SiH3SiH2 on Si-precovered Ru(0001) (11.8 Si/nm²) (surface cell area 1.02 nm²) was studied in r²SCAN+rVV10//rev-vdW-DF2 (remark: the same calculation in rev-vdW-DF2 missed its lab check on clean surfaces; the surface itself rearranges; the layer rearranges into a lower form than its reference; an adsorbate has partly split; an adsorbed state may be short-lived), where its change in adsorption energy relative to the clean surface (positive = weaker binding) equals 4.00 eV.